Compound, System, Method, Remark, Absolute height of the 1st of 2 peaks in the oxygen K-edge absorption spectrum [Mb], O K-edge XAS peak cross-section (peak 2 of 2) [Mb]
amorphous InGaZnO4 of low density (5.53 g/cm³), "O atom (neighbours Ga at 1.83 Å (which has 4 O), Zn at 1.88 Å (4 O), Zn at 1.90 Å (5 O)), defect-free, quenched sample 4, 1 eV broadening, energy scale calibrated to ZnO's measured peak", LAK with a full core hole on r2SCAN geometries, not checked against measurements; a learned potential made the glass, 1.09, 0.52